{"compound": "a regular Al-O bond near the interface of amorphous Al2O3 on β-Ga2O3(-201)", "system": "1.7 Å into the amorphous Al2O3 from interface 1, total charge 0, reaction: among the atoms of Al-O + H2, a step that breaks Al-O and forms Al-H", "method": "HISS", "remark": "one path at one site in one model; a more direct path may be much lower; an end point may not be fully relaxed; not checked against measurements", "energy of the transition state with respect to the neutral site plus free H2 [eV]": 2.59}
{"compound": "the gas-phase dissociative electron attachment e⁻ + Rh(allyl)2 → Rh(allyl) + allyl⁻", "method": "ωB97M-V//ωB97X-D3(BJ)", "remark": "not checked against measurements", "0 K thermochemical limit for the reaction [eV]": 2.01}
{"compound": "gas-phase dissociative ionization e⁻ + AlMe(NEt2) → AlMe⁺ + NEt2 + 2 e⁻", "method": "PBE0-D3(BJ)//ωB97X-D3(BJ)", "remark": "not checked against measurements", "0 K thermochemical limit for the reaction [eV]": 10.00}
{"compound": "the gas-phase dissociative ionization e⁻ + ZnMe(SiH3) → Zn(SiH3) + CH3⁺ + 2 e⁻", "method": "PBE0-D3(BJ)//ωB97X-D3(BJ)", "remark": "not checked against measurements", "0 K thermochemical limit for the reaction [eV]": 12.90}
{"compound": "amorphous TiO2 with 4.1 OH per nm²", "system": "tetrakis(dimethylamido)titanium adsorbed on a full inhibitor layer of aniline (bound by aniline + OH* → C6H6N* + H2O; 2.7 per nm²), 1.46 nm² cell, gas at 10 Pa", "method": "transition-state theory on HSE06-D3(BJ)//r2SCAN+rVV10", "remark": "not checked against measurements; it binds more strongly between the inhibitors; one patch of a glass that a learned potential made; rates may be too high at low temperature; with estimated vibrations", "log10(θ) at adsorption-desorption equilibrium for the intact molecule, 250 °C, reactions ignored": -3.1}
{"compound": "isolated neutral N–Al atom pair", "system": "lowest state found, impact parameter b = 0, vs. E_cm", "method": "scalar-relativistic MP2", "remark": "not checked against measurements", "classical turning point at 1000 eV [Å]": 0.2974, "classical turning point at 3000 eV [Å]": 0.1675}
{"compound": "p(2×2) asymmetric-dimer reconstruction of clean Ge(100)", "system": "O atom (in CO; bonded to C) of reacted Mo(CO)6 (split into C5MoO5 (on Ge) and CO (on Ge)), adsorption density 0.78 nm⁻²", "method": "r2SCAN on r2SCAN+rVV10 geometries", "remark": "other products may be lower; less sure, as electrons probably drifted into a level that the hole pulls down", "net Bader charge of the core-ionized oxygen atom, core-hole charge included [e]": -0.69, "adsorbate's uptake of Bader electrons in response to core ionisation (overstates the charge transfer)": 0.73}
{"compound": "(100)-oriented MgO with a clean surface", "system": "reaction Mg(CF3COO)2* + 2 H* (on O) → Mg vacancy holding 2 H + Mg(CF3COO)2(g) at a top Mg atom (originally bonded to 5 O), surface unit cell of 1.41 nm²", "method": "rev-vdW-DF2//r2SCAN+rVV10", "remark": "not checked against measurements; a state may be metastable", "E_des of the etch product [eV]": 3.04}
{"compound": "Ir(111) with adsorbed CH3CH2CHCH2", "method": "detailed balance with unit sticking on optB88-vdW//rev-vdW-DF2", "remark": "the same calculation in rev-vdW-DF2 missed its lab check on binding energies", "log10(k_des/s⁻¹) at 200 °C": 3.4, "log10(k_des/s⁻¹) at 300 °C": 5.9, "log10(k_des/s⁻¹) at 400 °C": 7.6}
{"compound": "α-cristobalite SiO2(101) surface with 4.9 single silanols/nm²", "system": "etch step (*O)Si(CH3)3 + HCl(g) → *OH + SiCl(CH3)3(g) (HCl breaking the last Si-O back bond), 1.63 nm² supercell", "method": "HSE06-D3(BJ)//r2SCAN+rVV10 with a ωB97M-V cluster correction", "remark": "r2SCAN+rVV10 missed its lab check on barriers", "ΔE‡ relative to the adsorbed reactants [eV]": 1.13, "E_TS (relative to separated reactants) [eV]": 0.94, "reverse barrier from the adsorbed products [eV]": 1.13, "maximum energy increase from any state to any later state along the reaction path, counting desorption [eV]": 1.13}
{"compound": "low-density amorphous InGaZnO4 (4.75 g/cm³)", "system": "O atom (bonded to 2 Ga and 2 Zn; 3.72 Å from the defect) at interstitial H (charge -1; as a hydroxyl; nearest metals Ga at 2.4 Å, Ga at 2.5 Å, Zn at 2.5 Å, Zn at 3.2 Å and In at 3.4 Å)", "method": "LAK on r2SCAN geometries", "remark": "such values missed their lab check; a learned potential made the glass; metals trap two of the electrons, and in HSE06 such forms are almost never as stable as charge +1; includes a lasting rearrangement of the glass; the sign means little, as η is near 1", "nuclear quadrupole coupling constant C_Q of ¹⁷O [MHz]": -2.12}
{"compound": "amorphous InGaZnO_x (In/Ga/Zn molar ratio 1/3/2)", "system": "Zn atom (neighbours O at 1.93, 1.97, 2.02 and 2.31 Å; nearest metal Ga at 2.87 Å; 1.96 Å from the defect) at an O vacancy (charge +1; the missing O was bonded to 2 Ga and 1 Zn; nearest metals Ga at 1.7 Å, Ga at 1.8 Å, Zn at 2.0 Å, Ga at 2.7 Å and Zn at 3.4 Å)", "method": "LAK on r2SCAN geometries", "remark": "a learned potential made the glass; this form is never the stable one in HSE06", "s-channel spin population in the atom's projector augmented-wave sphere [electrons]": 0.007, "p-projected spin density integrated over the atomic PAW sphere [electrons]": 0.029, "on-site d spin population (PAW sphere) [electrons]": 0.019}
{"compound": "polar o-ZrO2 co-doped on the cation sublattice with Lu (6.25%) and Ta (6.25%)", "system": "unstressed, one Zr28Lu2Ta2O64 special quasi-random structure, single-domain, long axis labelled 1, positive 3 along the polarization relative to the fluorite parent phase", "method": "r2SCAN+rVV10", "remark": "not checked against measurements", "e33 [C/m²]": -1.63, "e31 [C/m²]": -1.74, "e32 [C/m²]": -1.83, "e15 [C/m²]": -0.25, "e24 [C/m²]": 0.75}
{"compound": "Cl substituting for Al at the coincidence interface of Al3Sc(111) with O-terminated α-quartz SiO2(0001)", "system": "substituting for Al 0.5 Å from the interface plane, one solute atom per 0.87 nm², matched at 3:4 surface cells, rotated by 30°, SiO2 strained by 1.7% and 1.7%", "method": "r²SCAN", "remark": "not checked against measurements; an idealized interface, with no sites tried inside the SiO2; the partner has distorted; a lower structure may exist; the solute relaxes over 1 Å off that site", "segregation energy relative to a substitutional site in bulk Al3Sc (negative = favorable segregation) [eV]": -3.56}
{"compound": "bare RuAl(110)", "system": "intact adsorbed GaMe3, coverage 1.00 per nm²", "method": "r2SCAN on r2SCAN+rVV10 geometries", "remark": "at best metastable, as a reacted form is lower", "work function with the adsorbate present [eV]": 4.38}
{"compound": "SiH2(NMe2)2 adsorbed on Si(100)-(2×1), with one H on each dimer atom", "system": "intact molecule, surface coverage 0.85 nm^-2", "method": "RPBE-D3//r2SCAN+rVV10", "remark": "not checked against measurements", "E_ad (negative values indicate attraction to the surface) [eV]": -0.45}